{"compound": "FeCoSi", "space_group": "P-62m", "system": "(10-10) surface, 10.1 Å film", "method": "r2SCAN", "remark": "doubtful", "surface energy [J/m²]": 2.6}
{"compound": "cubic ScAuZnAl intermetallic", "space_group": "F-43m", "system": "(110) facet, 11.4-Å-thick slab", "method": "r²SCAN+D3(BJ)-ATM+SOC", "surface energy [J/m²]": 1.3}